| crystal | space group | system | method | average surface stress (fxx + fyy)/2 (positive in tension) [N/m] |
|---|---|---|---|---|
| ordered TiGe0.5Si0.5 | P21/m | (100) slab, TiSi-terminated, with Ge beneath | r2SCAN | 1.5 |
| NaP2S6Yb | P-1 | (010) slab, S-terminated, with P beneath | r2SCAN+rVV10 | -0.1 |
| PSSe3Y | P-1 | (010) slab, Se-terminated, with Se and PSe beneath | r2SCAN+rVV10 | -0.2 |
| Ni3Sn-type lanthanum trialuminide | P63/mmc | (10-11) slab, terminated by 2 Al, with La beneath | r2SCAN | 0.3 |
| Al5Fe6Nb | Immm | (100) slab, Al5Fe6Nb-terminated, with Al5Fe6Nb beneath | r2SCAN | 1.5 |
| DyOs2Si2 | I4/mmm | (103) slab, Os-terminated, with Si beneath | r2SCAN | 0.4 |
| BS2Se3Y6 | C2/m | (131) slab, Y-terminated, with Y4BSe3S2 beneath | r2SCAN | 1.4 |
| EuHg | Pm-3m | (110) slab, EuHg-terminated, with EuHg beneath | r2SCAN | 0.3 |
| S3Sc6Se2 | C2/m | (001) slab, terminated by a half layer of Se, with 3 Sc beneath | r2SCAN | 1.7 |
| C18H20Cu2I2N2O4S2 | P-1 | (1-11) slab, terminated by a half layer of H2I2, with H beneath | r2SCAN+rVV10 | -0.1 |
| Cu2MgY2 | P4/mbm | (100) slab, Y-terminated, with Cu beneath | r2SCAN | 0.5 |
| BaPPd2Sb | I4/mmm | (101) slab, terminated by a half layer of Pd, with Ba beneath | r2SCAN | 1.0 |
| Ag2HgS2Se2Si | C2 | (100) slab, terminated by a half layer of Ag, with Se beneath | r2SCAN | -0.1 |
| AsTa3 | C2/c | (001) slab, Ta-terminated, with Ta and Ta beneath | r2SCAN | 0.0 |
| CePd2Ga2 | P4/nmm | (100) surface, ending in CePd2Ga2 over CePd2Ga2 | r2SCAN | 0.5 |
| Al8Cr4Tm | I4/mmm | (110) slab, terminated by a half layer of Cr, with 2 Al beneath | r2SCAN | 1.4 |
| Ba3S5Si | Pnma | (010) slab, Ba-terminated, with S beneath | r2SCAN+rVV10 | 0.3 |
| Cu2SiSeS2 | Imm2 | (010) surface, ending in Cu over S | r2SCAN | -0.8 |
| SrZnV2O7 | P21/c | (10-1) surface, ending in O over ZnO and VO | r2SCAN | 1.1 |
| Ir2MgTa | I4/mmm | (101) slab, terminated by a half layer of Mg, with Ir beneath | r2SCAN | 3.0 |
| CuNi2Zn3 | P4/mmm | (100) slab, terminated by a half layer of Ni2Cu, with 3 Zn beneath | r2SCAN | 2.1 |
| β-Ta | P42/mnm | (001) surface, ending in half a plane of Ta over 11 Ta | r2SCAN | 3.0 |
| La6P4Sn | Cmcm | (100) slab, La6P4Sn-terminated, with La6P4Sn beneath | r2SCAN+rVV10 | 0.4 |
| Ca4F10Mn | R-3m | (0001) slab, F-terminated, with Ca, F, F, Ca, F and F beneath | r2SCAN+U | 1.8 |
| trimolybdenum phosphide | I-42m | (100) slab, Mo-terminated, with P (out of Mo2P), 2 Mo (out of Mo2P) and 2 Mo beneath | r2SCAN | 0.4 |
| Cl12CoSc7 | R-3 | (10-10) slab, Cl-terminated, with Cl, a half layer of Sc2Cl2, ScCl, Cl, ScCl and CoSc beneath | r2SCAN | -0.1 |
| Fe5O8 | C2/m | (100) slab, Fe-terminated, with 2 O beneath | r2SCAN | -1.8 |
| RbAuSe | Cmcm | (100) surface, ending in RbAuSe over RbAuSe | r2SCAN+rVV10 | 0.2 |
| Ni7PdSi8 | P-1 | (010) slab, Ni-terminated, with Si and Ni beneath | r2SCAN | 1.5 |
| monoclinic Cu2GeS3 | Cc | (010) surface, ending in CuGeS2 over Cu2S2 | r2SCAN | 0.7 |
| C2NbTi | P4/mmm | (100) slab, terminated by a half layer of NbC, with TiC beneath | r2SCAN | 0.8 |
| ScPd2Sn2 | Pmmn | (010) surface, ending in ScPd2Sn2 over ScPd2Sn2 | r2SCAN | 1.6 |